First-principles data

Formula; Space group; Case; Method; Remark; Result
GaNbO4; Pnc2; -; GGA-PBEsol; -; "lowest optical phonon frequency at Γ (imaginary shown as negative) 120.4 cm^-1; mean high-frequency relative permittivity 5.567; orientationally averaged refractive index in the long-wavelength limit 2.360"
CsTlLi2Br4; I-42m; -; GGA-PBEsol; -; "lowest optical phonon frequency at Γ (imaginary shown as negative) 30.11 cm^-1; mean high-frequency relative permittivity 3.423; orientationally averaged refractive index in the long-wavelength limit 1.850; optical birefringence (extraordinary minus ordinary) 0.008"
monoclinic CuBi2S3F; P21/m; -; PET-OMat-S+D3(BJ) (machine-learned potential); -; average volume per atom 19.5 Å³ per atom
cubic TiMnPtTl; F-43m; -; r²SCAN; doubtful; magnetic moment 0.72 μB per atom
trigonal cesium hexafluororhenate(IV); P-3m1; -; rSCAN; -; largest on-site spin moment 1.537 Bohr magnetons
tetragonal Rb2MgMnF6; P4/mmm; +0.5% (001) biaxial strain; HSE; not the ground state; average volume per atom 14.6 Å³ per atom
RbCuAlF6; P312; -; MS-B86bl; -; magnetic moment 0.11 μB per atom
orthorhombic MnRhNiZn; Pmmm; -; SevenNet-0 (machine-learned potential); -; "Hill-averaged shear modulus G_H 24.82 GPa; modulus of elasticity (Hill average) 70.36 GPa; ν (Hill average) 0.417; aggregate compressional wave velocity V_P 4.438 km/s; polycrystalline transverse sound velocity 1.673 km/s; elastic Debye temperature θ_D 239.2 K"